DFT results

According to DFT (LDA), Y2ScInN4 (Pmm2) (uniaxial [001] strain of -3.6%, laterally clamped) has a theoretical band gap of 0.6 eV.
At the DFT (LDA) level, MgPb3SnS5 (R3m) shows a volume of 23 Å³ per atom.
According to DFT-PBEsol, YZn2Ge (P4/mmm) (biaxially strained by +2.4% in the (001) plane, cell otherwise fixed) has a lowest optical phonon at the zone centre (negative if imaginary) of 50.93 cm⁻¹.
At the DFT-PBEsol level, Sr2AsBr (R-3m) (biaxially strained by +3.6% in the (0001) plane, cell otherwise fixed) (remark: doubtful) shows a static dielectric constant of 16.
At the r²SCAN+rVV10 level, Al2SeS (R3m) shows a volume of 23 Å³ per atom.
At the TASK level, Mg2ZnN2 (I4/mmm) shows a theoretical band gap of 1.0 eV.
According to B3LYP, Cd3Se2Te (Imm2) has a volume of 32 Å³ per atom.
At the DFT-PBEsol level, MoN2 (P-6m2) (-3% biaxial strain in the (0001) plane) shows a theoretical band gap of 0.8 eV.
At the DFT-r2SCAN level, VCo3Zn2 (P4/mmm) shows a volume of 11 Å³ per atom.
According to SevenNet-l3i5 (machine-learned potential), CuSnO3 (copper stannate) (Pnma) has a formation energy of -1.0 eV per atom.
According to HISS+SOC, InAl2PSb2 (Cm) has a volume of 28 Å³ per atom.
According to PET-OMAD-S (machine-learned potential), CuSb2 (Pnnm) has a bulk modulus of 78 GPa.
At the HSE06+BSE level, wurtzite magnesium oxide shows a binding energy of the lowest direct exciton of 0.690 eV, an energy of the lowest bright exciton of 4.386 eV and a refractive index at 589 nm with excitons of 1.753. When MgO (Fm-3m) is measured, the exciton binding energy is 0.08 eV and the refractive index is 1.74 (at 589 nm).
According to r²SCAN+rVV10, MoAlGe (P3212) has a volume of 15 Å³ per atom.
At the DFT-r2SCAN level, KLiPdCl6 (P312) (-0.8% biaxial strain parallel to (11-20)) shows a lattice constant a of 6.300 Å, a lattice constant c of 6.888 Å, a density of 2.542 g/cm³, a mean distance to the nearest neighbour of 2.439 Å, a shortest distance from Cl to its first shell of neighbours of 2.331 Å and a longest distance from Cl to its first shell of neighbours of 2.536 Å.
According to DFT-r2SCAN, ScZrInGa (P4mm) has a resistivity at 300 K of 41 μΩ cm.
At the GAM level, Ti4SnGeAs2Te4 (I-42m) shows a density of states within about 0.4 eV of the Fermi level of 0.589 states/eV per atom.
According to DFT-PBEsol, Cs2PdH2 (I4/mmm) has a volume of 25 Å³ per atom.
According to SevenNet-l3i5 (machine-learned potential), ZrTi2PtO (I4/mcm) has a volume of 15 Å³ per atom.
At the DFT-PBEsol level, Li2CdSnBr6 (R3) shows a hole mass (harmonic mean over directions) of 1.882 m_e, a shear modulus (Hill average) of 9.89 GPa, a Young's modulus (Hill average) of 26.28 GPa, an elastic constant C11 of 39.09 GPa and an elastic constant C12 of 20.03 GPa.
At the DFT-r2SCAN level, Ti2C (P42/mnm) (on the lattice of Zr2C) shows a resistivity times mean free path, ρλ (along c) of 9.907 10⁻¹⁶ Ω m².
At the DFT (LDA) level, BaAgZn2Ga (Imm2) (at a pressure of 2 GPa) shows a density of states within about 0.2 eV of the Fermi level of 0.486 states/eV per atom.
At the DFT-HSE06 level, RuGaGe (F-43m) shows a formation energy of -0.1 eV per atom.
According to DFT-HSE06, Tl2HgSiSe4 (I-42m) (+3.6% [110]/[001] shear strain) has a theoretical smallest direct gap of 1.477 eV, an energy relative to the unstrained cell of 0.716 meV/atom and a shear stress of 0.238 GPa.